DFT results

Crystal, Case, Method, Remark, Zn 2p3/2 binding energy shift relative to the substrate peak [eV]
pristine surface of amorphous InGaZnO4, "surface Zn atom (bonded to 3 O, and to N of the adsorbate; 1.5 Å below the adsorbate-free surface's top heavy atom) beside intact adsorbed HfCp(NMe2)3, coverage 0.86 per nm²", HSE06 ΔSCF on r²SCAN+rVV10 geometries, "its lab check passed, but had no case like this; one small patch, and a learned potential made the glass", -0.04